polar o-phase (Pca21) HfO2 (111) film with 2 layers of metal ions and vacuum on both sides, polar axis c, with 4 × (O replaced by 2 F) on each face per 45 Å² cell, faces named by its polarization as cut / r2SCAN+rVV10 (remark: not checked against measurements; the film left that phase as it relaxed, and what it became depends on the search; the phase may yet survive in DFT) / mean bond length of F bound to 1 cation (at the polarization's positive face) 1.90 Å / mean Bader charge of F bound to 1 cation (at the polarization's positive face) -0.67 e / mean bond length of F bound to 2 cations (at the polarization's positive face) 2.13 Å / mean Bader charge of F bound to 2 cations (at the polarization's positive face) -0.73 e / mean bond length of F bound to 3 cations (at the polarization's positive face) 2.23 Å / mean Bader charge of F bound to 3 cations (at the polarization's positive face) -0.76 e
polar o-phase (Pca21) Hf0.5Zr0.5O2 (100) film with 2 layers of metal ions and vacuum on both sides, polar axis c, Hf and Zr in alternate planes, with 2 × (O replaced by 2 F) on each face per 26 Å² cell / r2SCAN+rVV10 (remark: not checked against measurements) / mean bond length of F bound to 1 cation (at the polarization's negative face) 1.89 Å / mean Bader charge of F bound to 1 cation (at the polarization's negative face) -0.66 e / mean bond length of F bound to 2 cations (at the polarization's negative face) 2.10 Å / mean Bader charge of F bound to 2 cations (at the polarization's negative face) -0.73 e / mean bond length of O bound to 3 cations (at the polarization's negative face) 2.11 Å / mean Bader charge of O bound to 3 cations (at the polarization's negative face) -1.32 e
a free-standing (011) film of 8 cation layers cut from polar orthorhombic (Pca21) ZrO2, polar axis c, 1×2 cell, with 3 × (F⁻ added on the positive face and O replaced by F on the negative face) per 76 Å² cell / r2SCAN+rVV10 (remark: not checked against measurements; it may have no barrier to the lower form; only metastable) / mean bond length of F bound to 1 cation (at the polarization's negative face) 1.92 Å / mean Bader charge of F bound to 1 cation (at the polarization's negative face) -0.70 e / mean bond length of F bound to 2 cations (at the polarization's negative face) 2.20 Å / mean Bader charge of F bound to 2 cations (at the polarization's negative face) -0.78 e / mean bond length of O bound to 2 cations (at the polarization's negative face) 2.03 Å / mean Bader charge of O bound to 2 cations (at the polarization's negative face) -1.32 e
a free-standing (001) film of 6 cation layers cut from brookite (Pbca) TiO2, indexed on a 9.2 × 5.4 × 5.1 Å cell, with 2 × (O replaced by 2 F) on each face per 50 Å² cell / r2SCAN+rVV10 (remark: not checked against measurements) / mean bond length of F bound to 1 cation (at the face with the lower vacuum level) 1.77 Å / mean Bader charge of F bound to 1 cation (at the face with the lower vacuum level) -0.61 e / mean bond length of F bound to 2 cations (at the face with the lower vacuum level) 2.02 Å / mean Bader charge of F bound to 2 cations (at the face with the lower vacuum level) -0.74 e / mean bond length of O bound to 2 cations (at the face with the lower vacuum level) 1.80 Å / mean Bader charge of O bound to 2 cations (at the face with the lower vacuum level) -1.05 e
8-cation-layer α-Al2O3(0001) slab (corundum, R-3c) in vacuum, indexed on a 4.8 × 4.8 × 13.0 Å cell, with 1 × (O replaced by 2 F) on each face per 20 Å² cell / r2SCAN+rVV10 (remark: not checked against measurements) / mean bond length of F bound to 1 cation (at the surface) 1.63 Å / mean Bader charge of F bound to 1 cation (at the surface) -0.83 e / mean bond length of F bound to 3 cations (at the surface) 1.95 Å / mean Bader charge of F bound to 3 cations (at the surface) -0.91 e / mean bond length of O bound to 3 cations (at the surface) 1.80 Å / mean Bader charge of O bound to 3 cations (at the surface) -1.65 e